With r²SCAN-L, we obtain for PtPd₂Cu in Cmcm an electronic DOS in a window of about ±0.2 eV centered on the Fermi energy of 1.522 states/eV per atom.
With HSE, we obtain for a (0001) film of Mg6Ir2Rh (about 8 Å thick (on the ordered crystal's own axes), with In for the outermost Mg) an electronic DOS in a window of about ±0.2 eV centered on the Fermi energy of 0.203 states/eV per atom.
Calculations on a (100)-cut slab of LaIrGeN (roughly 10 angstroms thick, using the ordered phase's crystallographic axes, outermost iridium atoms replaced by ruthenium) with GGA-PBEsol yield an electronic DOS in a window of about ±0.2 eV centered on the Fermi energy of 0.484 states/eV per atom.
With HSE, we obtain for a (100)-cut slab of SrIr₂Si₂ (roughly 8 angstroms thick, using the ordered phase's crystallographic axes, outermost iridium atoms replaced by nickel) an electronic DOS in a window of about ±0.2 eV centered on the Fermi energy of 0.495 states/eV per atom.
With r²SCAN+SOC, we obtain for Pt2Ag3 in R-3m an electronic DOS in a window of about ±0.2 eV centered on the Fermi energy of 0.378 states/eV per atom.
Calculations on a (11-20) slab of Sc₄Pt₂AgZn in R-3m (7.0 Å thick film) with GGA-PBEsol yield an electronic DOS in a window of about ±0.2 eV centered on the Fermi energy of 0.836 states/eV per atom.
With GGA-PBEsol, we obtain for a (101) slab of Y₅PtZn₄ in P4/mmm (10.4 Å thick film) an electronic DOS in a window of about ±0.2 eV centered on the Fermi energy of 0.941 states/eV per atom.
With GGA-PBEsol, we obtain for a (100) slab of ZrRhPdAl in I-4m2 (6.2 Å thick film) an electronic DOS in a window of about ±0.2 eV centered on the Fermi energy of 0.701 states/eV per atom.
Calculations on a (0001) slab of TiZn₆ in R-3m (13.8 Å thick film) with r²SCAN+rVV10 yield an electronic DOS in a window of about ±0.2 eV centered on the Fermi energy of 0.473 states/eV per atom.
Calculations on a (100) slab of WRhNi₆ in I4/mmm (3.6 Å thick film) with DFT-LDA yield an electronic DOS in a window of about ±0.2 eV centered on the Fermi energy of 1.579 states/eV per atom, a spin polarization near EF of -21.99 % and a largest local spin magnetic moment μ_spin of 0.202 Bohr magnetons.
Calculations on a (100) slab of BaAg₂Zn₂ in I4/mmm (4.7 Å thick film) with WC (remark: doubtful) yield an electronic DOS in a window of about ±0.2 eV centered on the Fermi energy of 0.474 states/eV per atom.
Calculations on the (100) surface of InAu2Sb in Pmmn (6.5 Å film) with GGA-PBEsol yield an electronic DOS in a window of about ±0.2 eV centered on the Fermi energy of 0.342 states/eV per atom.
Calculations on SrCaPtAu in F-43m with r²SCAN yield an electronic DOS in a window of about ±0.2 eV centered on the Fermi energy of 0.467 states/eV per atom and a Fermi-surface average of vF of 6.948 10⁵ m/s.
Calculations on Mg₃IrAu₂ in P4/mmm with GGA-PBEsol yield an electronic DOS in a window of about ±0.2 eV centered on the Fermi energy of 0.283 states/eV per atom.
Calculations on a (010) slab of ZrTiMo₂C₄ in C2/m (4.6 Å thick film) with GGA-PBEsol yield an electronic DOS in a window of about ±0.2 eV centered on the Fermi energy of 0.427 states/eV per atom.
With HSE, we obtain for a (100)-cut slab of HfTa₂Al₂ (roughly 11 angstroms thick, using the ordered phase's crystallographic axes, outermost aluminum atoms replaced by magnesium) an electronic DOS in a window of about ±0.2 eV centered on the Fermi energy of 0.798 states/eV per atom.
With GGA-PBEsol, we obtain for a (110) slab of Ag₄SnSb in P4/mmm (5.2 Å thick film) an electronic DOS in a window of about ±0.2 eV centered on the Fermi energy of 0.448 states/eV per atom.
Calculations on a (001) slab of Mg₃WN₃ in Cmcm (11.1 Å thick film) with GGA-PBEsol yield an electronic DOS in a window of about ±0.2 eV centered on the Fermi energy of 0.201 states/eV per atom.
Calculations on the (100) surface of MgPt5Pd2 in I4/mmm (7.8 Å film) with GGA-PBEsol yield an electronic DOS in a window of about ±0.2 eV centered on the Fermi energy of 1.181 states/eV per atom.
With r²SCAN, we obtain for a (10-10) slab of Ca₃Pd₂In₃Ge in P-62m (19.7 Å thick film) an electronic DOS in a window of about ±0.2 eV centered on the Fermi energy of 0.333 states/eV per atom.
With r²SCAN, we obtain for the (010) surface of Ca2Fe2Ge2N in C2/m (7.9 Å film) an electronic DOS in a window of about ±0.2 eV centered on the Fermi energy of 0.688 states/eV per atom.
With SOGGA, we obtain for a (100) film of CoAu2Zn5 (about 8 Å thick (on the ordered crystal's own axes), with Pt for the outermost Au) an electronic DOS in a window of about ±0.2 eV centered on the Fermi energy of 0.468 states/eV per atom.
With GGA-PBEsol, we obtain for a (110) slab of Ca₂PtPd in Fm-3m (9.7 Å thick film) (remark: doubtful) an electronic DOS in a window of about ±0.2 eV centered on the Fermi energy of 0.355 states/eV per atom.
Calculations on a (10-11) slab of Al in R-3m (12.2 Å thick film) with r²SCAN yield an electronic DOS in a window of about ±0.2 eV centered on the Fermi energy of 0.409 states/eV per atom.
With r²SCAN, we obtain for a (10-10) slab of Ti₃Nb₃Ge₂Si in P-62m (5.9 Å thick film) an electronic DOS in a window of about ±0.2 eV centered on the Fermi energy of 1.082 states/eV per atom.
Calculations on a (110) slab of CaLa in P4/nmm (7.9 Å thick film) with MS-B86bl yield an electronic DOS in a window of about ±0.2 eV centered on the Fermi energy of 1.459 states/eV per atom.
With GGA-PBEsol, we obtain for ScTi₃ in Pmmn an electronic DOS in a window of about ±0.2 eV centered on the Fermi energy of 1.035 states/eV per atom.
Calculations on Sc₂AsSe in R-3m with HSE yield an electronic DOS in a window of about ±0.2 eV centered on the Fermi energy of 0.336 states/eV per atom and a Fermi-surface average of vF of 6.773 10⁵ m/s.
With AM05, we obtain for a (11-20) slab of Pt₂PdGe₄ in R-3m (9.9 Å thick film) an electronic DOS in a window of about ±0.2 eV centered on the Fermi energy of 0.409 states/eV per atom.
Calculations on a (010) slab of Y₂Rh₂Zn in C2/c (5.3 Å thick film) with GGA-PBEsol yield an electronic DOS in a window of about ±0.2 eV centered on the Fermi energy of 0.636 states/eV per atom.
With r²SCAN+SOC, we obtain for a (10-10) slab of Y₃PdAl₅ in P-62m (18.1 Å thick film) an electronic DOS in a window of about ±0.2 eV centered on the Fermi energy of 0.524 states/eV per atom.
Calculations on the (101) surface of Y8Ti in I4/mmm (8.8 Å film) with r²SCAN yield an electronic DOS in a window of about ±0.2 eV centered on the Fermi energy of 1.628 states/eV per atom.